Computed values

Crystal & System & Method & Remark & Oxygen K-edge photoabsorption cross section at peak 1 of 2 [Mb] & Oxygen K-edge photoabsorption cross section at peak 2 of 2 [Mb] \\
\hline
amorphous InGaZnO4 & O atom (neighbours Ga at 1.87 Å (which has 4 O), Zn at 2.09 Å (3 O), In at 2.09 Å (6 O); 3.26 Å from the defect) at an O vacancy (charge 0; the missing O was bonded to 2 Ga and 1 Zn; nearest metals Ga at 2.3 Å, Zn at 2.7 Å, Ga at 3.1 Å, Ga at 3.2 Å and Zn at 3.5 Å), 1 eV broadening, energy scale calibrated to ZnO's measured peak & r2SCAN with a full core hole & not checked against measurements; a learned potential made the glass; includes a lasting rearrangement of the glass & 1.39 & 0.80 \\